Computed values

crystal & space group & case & theory & result \\
\hline
Sc$_{3}$Ru$_{2}$NiSn$_{3}$ & - & slab cut parallel to the (10$\bar{1}$0) plane, about 13 Å thick, orientation given in the ordered crystal's axes, with lutetium in place of the outermost scandium & DFT (PBEsol) & mean nearest-neighbour distance 2.668 Å; z$_{max}$ − z$_{min}$ of the atomic positions 11.41 Å; separation between a replacement atom and the closest atom in the rest of the thin film 2.680 Å \\
Zr$_{3}$TaSe$_{7}$Te & Cm & freestanding sheet, 2L & r2SCAN+D3(BJ) & mean nearest-neighbour distance 2.657 Å; z$_{max}$ − z$_{min}$ of the atomic positions 9.861 Å; average spacing between adjacent layers 6.322 Å \\
Rb$_{2}$RhF$_{6}$(11$\bar{2}$0) slab & P$\bar{3}$m1 & 11.8 Å slab & r2SCAN meta-GGA & mean nearest-neighbour distance 2.121 Å; extent of the slab's atomic coordinates along the surface normal 11.29 Å; minimum nearest-neighbour distance 1.867 Å \\
LaPdGa$_{2}$Si(100) slab & Imm2 & 4.2 Å slab & r2SCAN meta-GGA & mean nearest-neighbour distance 2.572 Å; extent of the slab's atomic coordinates along the surface normal 2.312 Å; minimum nearest-neighbour distance 2.403 Å \\
AlTiTaO$_{6}$(100) slab & P4$_{2}$nm & 9.2 Å slab & HSE06 hybrid DFT & mean nearest-neighbour distance 1.850 Å; extent of the slab's atomic coordinates along the surface normal 8.916 Å; minimum nearest-neighbour distance 1.735 Å \\
Ca$_{2}$LaRh(110) slab & Cmcm & 7.5 Å slab & r2SCAN meta-GGA & mean nearest-neighbour distance 2.682 Å; extent of the slab's atomic coordinates along the surface normal 6.950 Å; minimum nearest-neighbour distance 2.347 Å \\
Mg$_{2}$Zn$_{2}$Al(100) slab & P4/mbm & 13.2 Å slab & r2SCAN meta-GGA & mean nearest-neighbour distance 2.606 Å; extent of the slab's atomic coordinates along the surface normal 11.70 Å; minimum nearest-neighbour distance 2.470 Å \\
CoPd$_{2}$Ni$_{4}$(11$\bar{2}$0) slab & R3m & 6.4 Å slab & DFT (PBEsol) & mean nearest-neighbour distance 2.400 Å; extent of the slab's atomic coordinates along the surface normal 5.444 Å; minimum nearest-neighbour distance 2.310 Å \\